r2SCAN gives YNiPdIn [F-43m] a reflectance (450 nm) of 39 %, a reflectance (550 nm) of 62 %, a reflectance (633 nm) of 59 % and a reflectance (650 nm) of 58 %.